- 8-formula-unit anatase TiO2 cell containing 2 In_Ti and 2 F_O, lowest arrangement found, stress-free, space group P-421m, the ideal anatase cell's axes a ≤ b: DFT (LDA) (remark: not checked against measurements) a-axis lattice constant 3.773 Å, length of lattice vector b 3.773 Å, c-axis lattice constant 10.148 Å, formula unit volume V_fu 36.12 Å^3